Calculated properties

- an O vacancy in a stack of amorphous HfO2 between W(110) electrodes with 6.2 more O per nm², 5.6 Å from the electrode's outer plane at interface 2, in the amorphous HfO2, at a site bonded to 4 Hf, 8.8×10¹³ per cm²: LAK (remark: one site in one model; only metastable here) charge state at the electrode's Fermi level 0.00 e, number of Bader electrons that the electrode gains from the defect 0.07
- interstitial H in a stack of amorphous SiO2 sandwiched between Mo(110) electrodes, with an excess of 1.8 O per nm², z = 7.1 Å from the electrode's outer plane, interface 1, within a-SiO2, 8.9×10¹³ cm⁻²: HSE06 (remark: one site in one model; another charge is nearly as low) charge state at the electrode's Fermi level 0.00 e, number of Bader electrons that the electrode gains from the defect 0.00, length of the H atom's shortest bond, to O 0.970 Å, Bader charge of the H atom 0.65 e
- an O vacancy in a stack of amorphous SiO2 between Pt(111) electrodes, 10.5 Å from the electrode's outer plane at interface 2, in the amorphous SiO2, at a site bonded to 2 Si, 9.9×10¹³ per cm²: LAK (remark: one site in one model; run without spin) charge state at the electrode's Fermi level 0.00 e, number of Bader electrons that the electrode gains from the defect -0.01
- O vacancy in a stack of amorphous HfO2 and amorphous SiO2 between TiN(001) electrodes with 1.7 more O per nm², 6.5 Å from the electrode's outer plane at interface 1 (with the amorphous HfO2), in the amorphous HfO2, at a site bonded to 3 Hf, 8.6×10¹³ per cm²: LAK (remark: one site in one model) charge state at the electrode's Fermi level 0.00 e, number of Bader electrons that the electrode gains from the defect -0.04
- oxygen vacancy defect in an amorphous Ta2O5 capacitor with top and bottom TiN(001) electrodes and 5.2 more oxygen atoms per nm², in the a-Ta2O5 dielectric, 8.4 Å from the terminating plane of the electrode at interface 2, first shell of 3 Ta, density per area 8.6×10¹³ cm⁻²: LAK (remark: one site in one model) charge state at the electrode's Fermi level 2 e, number of Bader electrons that the electrode gains from the defect 0.59
- an O vacancy in a stack of amorphous Al2O3 between W(110) electrodes with 6.2 more O per nm², 5.4 Å from the electrode's outer plane at interface 1, in the amorphous Al2O3, at a site bonded to 4 Al, 8.8×10¹³ per cm²: r²SCAN (remark: one site in one model) charge state at the electrode's Fermi level 2 e, number of Bader electrons that the electrode gains from the defect 0.93, shortest distance across the vacancy, Al-Al 3.15 Å
- Al on Hf's site in a stack of monoclinic HfO2(010) between TiN(001) electrodes with 3.7 more O per nm², 5.9 Å from the electrode's outer plane at interface 1, in the monoclinic HfO2, at a site bonded to 7 O, 9.4×10¹³ per cm²: r²SCAN (remark: one site in one model) charge state at the electrode's Fermi level -1 e, number of Bader electrons that the electrode gains from the defect -0.43, Bader charge of the Al atom 2.60 e, length of the Al atom's shortest bond, to O 1.9 Å
- Cl on O's site in a stack of monoclinic ZrO2(010) between TiN(001) electrodes with 5.5 more O per nm², 10.4 Å from the electrode's outer plane at interface 1, in the monoclinic ZrO2, at a site bonded to 3 Zr, 9.2×10¹³ per cm²: HSE06 (remark: one site in one model) charge state at the electrode's Fermi level 1 e, number of Bader electrons that the electrode gains from the defect 0.40, length of the Cl atom's shortest bond, to Zr 2.42 Å, Bader charge of the Cl atom -0.69 e
- F_O in an amorphous-SiO2 stack between Ru(0001) electrodes carrying 1.1×10¹⁴ additional O per cm², in the a-SiO2 dielectric, 10.4 Å from the terminating plane of the electrode at interface 1, first shell of 2 Si, density per area 10.5×10¹³ cm⁻²: HSE06 (remark: one site in one model; the defect moves or rebonds away from this site; another charge is nearly as low; includes a false magnetism of the electrode) charge state at the electrode's Fermi level 1 e, number of Bader electrons that the electrode gains from the defect 0.57, length of the F atom's shortest bond, to Si 1.71 Å, Bader charge of the F atom -0.89 e
- N-for-O substitutional defect in an m-HfO2(010) MIM capacitor (Mo(110) electrodes, excess O of 5.6 × 10¹⁴ atoms/cm²), interface #1, 9.9 Å from the electrode's outermost atomic layer, in the monoclinic phase of HfO2, CN = 3 (Hf), 9.4×10¹³/cm²: LAK (remark: one site in one model) charge state at the electrode's Fermi level -1 e, number of Bader electrons that the electrode gains from the defect -0.39, Bader charge of the N atom -1.72 e
- V_O in Mo(110)/a-Al2O3/Mo(110), in the a-Al2O3 dielectric, 7.4 Å from the terminating plane of the electrode at interface 1, first shell of 3 Al, density per area 8.9×10¹³ cm⁻²: r²SCAN (remark: one site in one model; another charge is nearly as low) charge state at the electrode's Fermi level 2 e, number of Bader electrons that the electrode gains from the defect 0.65, shortest distance across the vacancy, Al-Al 3.11 Å
- N_O in an amorphous-SiO2 stack between W(110) electrodes carrying 1.8×10¹⁴ additional O per cm², in the a-SiO2 dielectric, 9.2 Å from the terminating plane of the electrode at interface 1, first shell of 2 Si, density per area 8.8×10¹³ cm⁻²: LAK (remark: one site in one model) charge state at the electrode's Fermi level -1 e
- V_O in Pt(111)/a-Al2O3/Pt(111), in the a-Al2O3 dielectric, 9.0 Å from the terminating plane of the electrode at interface 2, first shell of 3 Al, density per area 9.9×10¹³ cm⁻²: r²SCAN (remark: one site in one model; the charge is unsure) charge state at the electrode's Fermi level 2 e
- oxygen vacancy defect in an amorphous Al2O3 capacitor with top and bottom TiN(001) electrodes and 5.2 more oxygen atoms per nm², in the a-Al2O3 dielectric, 7.6 Å from the terminating plane of the electrode at interface 1, first shell of 3 Al, density per area 8.6×10¹³ cm⁻²: HSE06 (remark: one site in one model; includes another atom's leaving its site) charge state at the electrode's Fermi level 2 e, number of Bader electrons that the electrode gains from the defect 0.79, shortest distance across the vacancy, Al-Al 5.32 Å
- La on Zr's site in a stack of orthorhombic Hf0.5Zr0.5O2 between TiN(111) electrodes with 5.6 more O per nm², 5.2 Å from the electrode's outer plane at interface 1, in the orthorhombic Hf0.5Zr0.5O2, at a site bonded to 7 O, 6.3×10¹³ per cm²: r²SCAN (remark: one site in one model; the oxide holds a little charge at the Fermi level) charge state at the electrode's Fermi level -1 e
- V_O in Pt(111)/a-ZrO2/Pt(111), in the a-ZrO2 dielectric, 9.6 Å from the terminating plane of the electrode at interface 1, first shell of 4 Zr, density per area 9.9×10¹³ cm⁻²: LAK (remark: one site in one model; run without spin) charge state at the electrode's Fermi level 2 e, number of Bader electrons that the electrode gains from the defect 0.80
- Al_Si substitution in the TaN(001)/amorphous SiO2/TaN(001) sandwich containing 4.0 extra O per nm², in the a-SiO2 dielectric, 9.5 Å from the terminating plane of the electrode at interface 1, first shell of 4 O, density per area 8.0×10¹³ cm⁻²: LAK (remark: one site in one model; includes another atom's leaving its site) charge state at the electrode's Fermi level -1 e, number of Bader electrons that the electrode gains from the defect -0.46, Bader charge of the Al atom 2.63 e
- H_i in an a-HfO2 stack between TaN(001) electrodes with 4.8 O/nm² in excess, z = 9.6 Å from the electrode's outer plane, interface 1, within a-HfO2, 8.0×10¹³ cm⁻²: r²SCAN (remark: one site in one model) charge state at the electrode's Fermi level -1 e, number of Bader electrons that the electrode gains from the defect -0.43, Bader charge of the H atom -0.56 e, length of the H atom's shortest bond, to Hf 1.94 Å
- F on O's site in a stack of amorphous HfO2 between Ru(0001) electrodes, in the a-HfO2 dielectric, 9.1 Å from the terminating plane of the electrode at interface 1, first shell of 3 Hf, density per area 10.5×10¹³ cm⁻²: HSE06 (remark: one site in one model; run without spin) charge state at the electrode's Fermi level 1 e, number of Bader electrons that the electrode gains from the defect 0.38, length of the F atom's shortest bond, to Hf 2.1 Å, Bader charge of the F atom -0.81 e
- an O vacancy in a stack of monoclinic HfO2(001) between TaC(001) electrodes, 6.3 Å from the electrode's outer plane at interface 1, in the monoclinic HfO2, at a site bonded to 3 Hf, 7.5×10¹³ per cm²: LAK (remark: one site in one model) charge state at the electrode's Fermi level 0.00 e, number of Bader electrons that the electrode gains from the defect -0.01
- extra H atom at an interstitial site in a stack of monoclinic HfO2(010) between Pt(111) electrodes, 9.4×10¹³ defects/cm² in monoclinic HfO2, 8.8 Å from the electrode's outermost atomic layer at interface 2: LAK (remark: one site in one model; run without spin) charge state at the electrode's Fermi level 1 e, number of Bader electrons that the electrode gains from the defect 0.41, Bader charge of the H atom 0.58 e
- oxygen vacancy defect in an amorphous Al2O3 capacitor with top and bottom TaN(001) electrodes and 4.8 more oxygen atoms per nm², in the a-Al2O3 dielectric, 7.8 Å from the terminating plane of the electrode at interface 2, first shell of 3 Al, density per area 8.0×10¹³ cm⁻²: r²SCAN (remark: one site in one model) charge state at the electrode's Fermi level 0.00 e, number of Bader electrons that the electrode gains from the defect -0.01, shortest distance across the vacancy, Al-Al 2.82 Å
- oxygen interstitial in an amorphous SiO2 capacitor stack with TiN(001) electrodes and 1.7 additional O atoms per nm², z = 6.3 Å from the electrode's outer plane, interface 1, within a-SiO2, 8.6×10¹³ cm⁻²: r²SCAN (remark: one site in one model) charge state at the electrode's Fermi level -1 e, number of Bader electrons that the electrode gains from the defect -0.48, Bader charge of the O atom -0.92 e, length of the O atom's shortest bond, to Si 1.66 Å
- V_O defect in the Ti3AlC(001)–m-HfO2(001)–Ti3AlC(001) sandwich, interface #1, 7.4 Å from the electrode's outermost atomic layer, in the monoclinic phase of HfO2, CN = 3 (Hf), 7.5×10¹³/cm²: HSE06 (remark: one site in one model; includes a false magnetism of the electrode) charge state at the electrode's Fermi level 0.00 e, number of Bader electrons that the electrode gains from the defect 0.00, shortest distance across the vacancy, Hf-Hf 3.28 Å